DFT results

Within r²SCAN+rVV10 shifted to the HSE06 gap, PtSBr2 (P-1) is found to have a refractive index at long wavelengths of 2.60, an electronic permittivity of 6.78, a refractive index at 589 nm of 2.93, a birefringence at long wavelengths of 0.586, a birefringence at 589 nm of 0.824 and an onset of direct absorption at 1 per μm of 2.42 eV.
Ba2BiPaS6 (C2/m) was studied in r²SCAN shifted to the HSE06 gap + SOC, where its refractive index at long wavelengths equals 2.68, its electronic permittivity equals 7.18, its refractive index at 589 nm equals 3.06, its birefringence at long wavelengths equals 0.047, its birefringence at 589 nm equals 0.032 and its onset of direct absorption at 1 per μm equals 2.40 eV.
Within r²SCAN shifted to the HSE06 gap, TlTaO4 (P2/c) is found to have a refractive index at long wavelengths of 2.22, an electronic permittivity of 4.95, a refractive index at 589 nm of 2.30, a birefringence at long wavelengths of 0.110, a birefringence at 589 nm of 0.129 and a Abbe number of 20.
Within r²SCAN shifted to the HSE06 gap + SOC, Cs2BaPuO6 (Fm-3m) is found to have a refractive index at long wavelengths of 2.00, an electronic permittivity of 4.02, a refractive index at 589 nm of 2.12, an onset of direct absorption at 1 per μm of 2.60 eV, a calculated onset above band gap of 0.55 eV and an onset of direct absorption at 10 per μm of 2.78 eV.